compound & symmetry & case & functional & remark & result \\
\hline
YGe$_{2}$TaO$_{8}$ & I-4m2, #119 & +1.5% [001] uniaxial strain & GGA-PBEsol & - & length of lattice vector a 6.745 Å; cell length c 6.328 Å; density 6.265 g/cm^3; mean distance to the closest neighbouring atom 1.836 Å; smallest first-neighbour distance of yttrium 2.200 Å; longest Y bond length in the first coordination shell 2.403 Å \\
TaTiCo$_{6}$ & I4mm, #107 & - & r²SCAN & doubtful & length of lattice vector a 3.575 Å; cell length c 14.89 Å; density 10.16 g/cm^3; mean distance to the closest neighbouring atom 2.511 Å \\
C$_{12}$H$_{12}$N$_{2}$Te$_{2}$ & P-1, #2 & under an applied pressure of 2 GPa & HSE06+D3 & - & length of lattice vector a 6.498 Å; lattice parameter b 7.259 Å; cell length c 7.413 Å; density 2.553 g/cm^3; mean distance to the closest neighbouring atom 1.214 Å; smallest first-neighbour distance of carbon 1.079 Å \\
TaMoIr$_{2}$Co$_{4}$ & Cmmm, #65 & -1.5% [001] uniaxial strain & GGA-PBEsol & - & length of lattice vector a 7.311 Å; lattice parameter b 7.452 Å; cell length c 3.644 Å; density 15.00 g/cm^3; mean distance to the closest neighbouring atom 2.573 Å; smallest first-neighbour distance of cobalt 2.562 Å \\